{"compound": "LiCm2HO3", "space_group": "Immm", "method": "r²SCAN shifted to the HSE06 gap", "refractive index at 589 nm for light polarized along a": 2.31, "refractive index n along [010] at λ = 589 nm": 2.27, "refractive index n in the crystallographic c direction at λ = 589 nm": 2.38}
{"compound": "AcPaMo₂O₈", "space_group": "I4̄", "method": "r²SCAN+U shifted to the HSE06 gap", "ordinary refractive index at 589 nm": 3.20, "refractive index n in the crystallographic c direction at λ = 589 nm": 2.88}
{"compound": "C₆H₈AgBF₄N₄", "space_group": "P1̄", "method": "r²SCAN+rVV10 shifted to the HSE06 gap", "index of refraction at 55° to the a-axis for a wavelength of 589 nm": 1.59, "refractive index at 589 nm in a direction 38° from the b axis": 1.66, "index of refraction at 35° to the a-axis for a wavelength of 589 nm": 1.75}
{"compound": "Ba₂Nb₂TeO₁₀", "space_group": "Pbca", "method": "r²SCAN shifted to the HSE06 gap", "refractive index at 589 nm for light polarized along a": 2.01, "refractive index n along [010] at λ = 589 nm": 2.01, "refractive index n in the crystallographic c direction at λ = 589 nm": 1.96}
{"compound": "Sr₃CuPtO₆", "space_group": "C2/c", "method": "r²SCAN shifted to the HSE06 gap", "refractive index n along [010] at λ = 589 nm": 2.04, "refractive index n for 589 nm light polarised at 36° to the c axis": 2.05, "index of refraction at 37° to the a-axis for a wavelength of 589 nm": 2.20}
{"compound": "Fr4RbP4", "space_group": "Cm", "method": "r²SCAN+rVV10 shifted to the HSE06 gap", "refractive index n for 589 nm light polarised at 3° to the c axis": 2.51, "refractive index n along [010] at λ = 589 nm": 2.64, "refractive index n for 589 nm light polarised nearly normal to the b–c plane": 2.77}
{"compound": "K₆Co₂O₇", "space_group": "P2₁/c", "method": "r²SCAN+U shifted to the HSE06 gap", "refractive index n along [010] at λ = 589 nm": 1.88, "index of refraction at 18° to the a-axis for a wavelength of 589 nm": 1.89, "refractive index n for 589 nm light polarised at 52° to the c axis": 1.91}
{"compound": "LiAc(SO₄)₂", "space_group": "P3̄m1", "method": "r²SCAN shifted to the HSE06 gap", "ordinary refractive index at 589 nm": 1.66, "refractive index n in the crystallographic c direction at λ = 589 nm": 1.65}
{"compound": "Ba₂Pu₃O₈", "space_group": "C2/m", "method": "r²SCAN shifted to the HSE06 gap", "refractive index n at 589 nm for polarisation normal to (100)": 1.88, "refractive index n in the crystallographic c direction at λ = 589 nm": 2.24, "refractive index n along [010] at λ = 589 nm": 2.24}
{"compound": "SnO", "space_group": "Pca2₁", "measured": "SnO (P4/nmm): refractive index 2.78 (at 589 nm)", "method": "r²SCAN+rVV10 shifted to the HSE06 gap", "refractive index at 589 nm for light polarized along a": 2.69, "refractive index n along [010] at λ = 589 nm": 2.62, "refractive index n in the crystallographic c direction at λ = 589 nm": 2.71}
{"compound": "NaAg₂SbCl₆", "space_group": "R3", "method": "r²SCAN+rVV10 shifted to the HSE06 gap", "ordinary refractive index at 589 nm": 2.09, "refractive index n in the crystallographic c direction at λ = 589 nm": 2.04}
{"compound": "AgAsS₂", "space_group": "C2/c", "measured": "AgAsS2 (trechmannite, R-3): refractive index 2.6 (single crystal, at 589 nm, in the basal plane)", "method": "r²SCAN shifted to the HSE06 gap", "refractive index n along [010] at λ = 589 nm": 3.21, "index of refraction at 10° to the a-axis for a wavelength of 589 nm": 3.35, "refractive index n for 589 nm light polarised at 22° to the c axis": 5.73}